intermetallic Ti₃RhZn₂ (space group P4mm)
functional: r2SCAN
E_form: -0.4 eV per atom

CsSc₂F₇ (cesium scandium fluoride) (space group Cmmm)
functional: r2SCAN
conduction-band density-of-states effective mass: 3.6 m_e
Nc at 300 K: 1.7e+20 cm^-3
energy separation to the next conduction band: 0.21 eV
effective hole mass: 3.7 m_e
density-of-states mass md* for holes: 5.9 m_e
effective valence band density of states (300 K): 3.6e+20 cm^-3